Within r2SCAN+rVV10 with HSE06 band edges + a polaron self-interaction correction, a substitutional Hf impurity at the Al site in aluminum antimonide (AlSb) (for atomic reservoirs at Δμ(Hf) = 0 eV and Δμ(Al) = 0 eV, zero being the pure element) (remark: not checked against measurements) is found to have a defect formation energy at the valence band maximum (q = 0) of 1.68 eV.
A Mn interstitial defect in aluminum nitride (AlN) (under the most favourable growth conditions for the dopant, Δμ_Mn = 0 eV relative to the elemental phase) was studied in r2SCAN with HSE06 band edges (remark: a lower state may be missing; not checked against measurements), where its defect formation energy at the valence band maximum (q = +2) equals 0.61 eV, its defect formation energy at the valence band maximum (q = +1) equals 3.22 eV, its defect formation energy at the valence band maximum (q = 0) equals 7.90 eV, its defect formation energy at the valence band maximum (q = -1) equals 12.97 eV, its defect formation energy at the valence band maximum (q = -2) equals 19.06 eV and its midgap formation energy equals 6.02 eV.
A substitutional Cd impurity at the Ga site in ordered Ga0.125Al0.875N (Cm) (ordered alloy, under the most favorable growth conditions for the defect, Δμ_Cd = 0 eV and Δμ_Ga = -0.27 eV relative to the elemental phases) was studied in r2SCAN with HSE06 band edges (remark: not converged with the cell's size; not checked against measurements), where its defect formation energy at the valence band maximum (q = -1) equals 5.48 eV and its midgap formation energy equals 2.87 eV.
A P interstitial defect in magnesium oxide (MgO) (under the most favourable growth conditions for the dopant, Δμ_P = 0 eV relative to the elemental phase) was studied in r2SCAN with HSE06 band edges (remark: a lower state may be missing; the guest may have taken a host atom's site; not checked against measurements), where its defect formation energy at the valence band maximum (q = -3) equals 26.33 eV.